DFT results

Crystal; observed; Theory; Computed minimum direct band gap [eV]
wurtzite SiC; SiC (cubic, F-43m): smallest direct gap 6.0 eV (300 K); DFT (PBEsol); 3.838